Simulation summary

ordered Hf0.4Zr0.6O2 (No. 166), +3% biaxial strain in (0001), no Poisson relaxation by GGA-PBEsol → calculated band gap 3.26 eV
NbTiIr4 (No. 216), using the ZrTiIr4 cell parameters by revPBE → calculated band gap 0.00 eV